{"formula": "amorphous Si3N4 with 4.3×10¹⁴ cm⁻² NH2 and 4.3×10¹⁴ cm⁻² NH", "case": "reaction N-H* + SiMe3(NMe2) → N-SiMe3* + HNMe2 (SiMe3(NMe2) = (dimethylamino)trimethylsilane), supercell area 1.16 nm², p_gas = 10 Pa", "xc": "transition-state theory on rev-vdW-DF2//r2SCAN+rVV10", "remark": "this method missed its lab check on sticking probabilities; its edge-sharing tetrahedra may be unusually reactive; one patch of a glass that a learned potential made; the slab has a lower form", "log10(r_net / s⁻¹) per site at 150 °C, competing reactions neglected": -11.1, "log10(r_net / s⁻¹) per site at 250 °C, competing reactions neglected": -9.4, "log10(r_net / s⁻¹) per site at 350 °C, competing reactions neglected": -8.2, "log10(r_net / s⁻¹) per site at 450 °C, competing reactions neglected": -7.4}
{"formula": "amorphous SiO2 with 4.1 OH/nm²", "case": "reaction O-[C6H15Si]* + MoO2Cl2 → O-MoOCl2(O[C6H15Si])* at a full inhibitor layer of butyl(dimethylamino)dimethylsilane (bound by SiMe2(nBu)(NMe2) + H* → SiC6H15* + C2H7N; 2.1 per nm²), supercell area 1.45 nm², p_gas = 10 Pa", "xc": "transition-state theory on ωB97M-V//r2SCAN+rVV10", "remark": "not checked against measurements; one patch of a glass that a learned potential made; the product can fall back, so it assumes a further step that takes 1 s; the slab has a lower form; with estimated vibrations", "log10(r_net / s⁻¹) per site at 250 °C, competing reactions neglected": -13.8, "log10(r_net / s⁻¹) per site at 400 °C, competing reactions neglected": -10.9, "log10(r_net / s⁻¹) per site at 550 °C, competing reactions neglected": -10.8}
{"formula": "clean ruthenium (0001) surface", "case": "reaction Hf(NO3)4 → HfN4O12* (with its ring open) at a full inhibitor layer of bis(dimethylamino)dimethylsilane (bound by SiMe2(NMe2)2 → SiC6H17N2* + ½ H2; 1.9 per nm²), supercell area 1.57 nm², p_gas = 10 Pa", "xc": "transition-state theory on rev-vdW-DF2//r2SCAN+rVV10", "remark": "not checked against measurements; the inhibitors move aside, over an unknown barrier; with estimated vibrations", "log10(r_net / s⁻¹) per site at 150 °C, competing reactions neglected": 4.1, "log10(r_net / s⁻¹) per site at 250 °C, competing reactions neglected": 4.0, "log10(r_net / s⁻¹) per site at 350 °C, competing reactions neglected": 4.0}
{"formula": "amorphous Al2O3 with 7.2 OH/nm²", "case": "reaction O-H* + Mo(NtBu)2(NMe2)2 → O-Mo(NtBu)2(NMe2)* + HNMe2 (Mo(NtBu)2(NMe2)2 = bis(tert-butylimido)bis(dimethylamido)molybdenum) at a full inhibitor layer of ethanol (bound by EtOH + OH* → C2H5O* + H2O; 5.4 per nm²), supercell area 1.11 nm², p_gas = 10 Pa", "xc": "transition-state theory on rev-vdW-DF2//r2SCAN+rVV10", "remark": "not checked against measurements; a surface atom is drawn up, over an unknown barrier; an unconfirmed saddle; crowded by its periodic images; one patch of a glass that a learned potential made; the separated products may be too high; the slab has a lower form; with estimated vibrations", "log10(r_net / s⁻¹) per site at 150 °C, competing reactions neglected": -30.3, "log10(r_net / s⁻¹) per site at 250 °C, competing reactions neglected": -25.6, "log10(r_net / s⁻¹) per site at 350 °C, competing reactions neglected": -22.4}
{"formula": "amorphous HfO2 with 6.7 OH per nm²", "case": "reaction [C5H9O2]* + Hf(NMe2)4 → NMe2* + [C5H9O2]Hf(NMe2)3* (Hf(NMe2)4 = tetrakis(dimethylamido)hafnium) at a full inhibitor layer of pivalic acid (bound by tBuCOOH + OH* → C5H9O2* + H2O; 3.3 per nm²), 1.19 nm² cell, gas at 10 Pa", "xc": "transition-state theory on rev-vdW-DF2//r2SCAN+rVV10", "remark": "not checked against measurements; a chelated product may be lower; a higher saddle may lie on the way; a product has no bond to the surface, and might desorb; an unconfirmed saddle; one patch of a glass that a learned potential made; the product can fall back, so it assumes a further step that takes 1 s; with estimated vibrations", "log10(r_net / s⁻¹) per site at 150 °C, competing reactions neglected": -28.7, "log10(r_net / s⁻¹) per site at 250 °C, competing reactions neglected": -25.9, "log10(r_net / s⁻¹) per site at 350 °C, competing reactions neglected": -25.0}
{"formula": "clean tungsten (110) surface", "case": "reaction [C2H5O]* + Ru(tmm)(CO)3 → [C2H5O]Ru(tmm)(CO)2* + CO (Ru(tmm)(CO)3 = tricarbonyl(trimethylenemethane)ruthenium) at a full inhibitor layer of ethanol (bound by EtOH → C2H5O* + ½ H2; 6.7 per nm²), less one molecule per cell,, supercell area 1.48 nm², p_gas = 10 Pa", "xc": "transition-state theory on r2SCAN+rVV10", "remark": "not checked against measurements; from a constrained structure, not a true saddle; the final products' energy is unknown; the reference layer relaxed to a lower form; with estimated vibrations", "log10(r_net / s⁻¹) per site at 150 °C, competing reactions neglected": -47.0, "log10(r_net / s⁻¹) per site at 250 °C, competing reactions neglected": -38.7, "log10(r_net / s⁻¹) per site at 350 °C, competing reactions neglected": -33.0}
{"formula": "pristine TiN(100)", "case": "reaction MoCl5 → MoCl4* + Cl* at a full inhibitor layer of butanethiol (bound by BuSH → C4H9S* + ½ H2; 5.6 per nm²), less one molecule per cell,, supercell area 1.78 nm², p_gas = 10 Pa", "xc": "transition-state theory on optB88-vdW//r2SCAN+rVV10", "remark": "not checked against measurements; from a constrained structure, not a true saddle; other bonds change too; the adsorbed precursor is ionized, so this holds only at about one per cell; the inhibitors move aside, over an unknown barrier; the reference layer relaxed to a lower form; the top may be a constrained point on the way into the layer; with estimated vibrations", "log10(r_net / s⁻¹) per site at 250 °C, competing reactions neglected": -4.3, "log10(r_net / s⁻¹) per site at 400 °C, competing reactions neglected": -3.5, "log10(r_net / s⁻¹) per site at 550 °C, competing reactions neglected": -3.0}
{"formula": "clean copper (111) surface", "case": "reaction Ru(EtCp)2 → C14H17Ru* + H* (by C-H scission; Ru(EtCp)2 = bis(ethylcyclopentadienyl)ruthenium) at a full inhibitor layer of pyrrole (bound by pyrrole → C4H4N* + ½ H2; 4.0 per nm²), supercell area 1.48 nm², p_gas = 10 Pa", "xc": "transition-state theory on rev-vdW-DF2//r2SCAN+rVV10", "remark": "not checked against measurements; a product has no bond to the surface, and might desorb; assumes that the H is carried off; with estimated vibrations", "log10(r_net / s⁻¹) per site at 150 °C, competing reactions neglected": -11.6, "log10(r_net / s⁻¹) per site at 250 °C, competing reactions neglected": -9.5, "log10(r_net / s⁻¹) per site at 350 °C, competing reactions neglected": -8.0}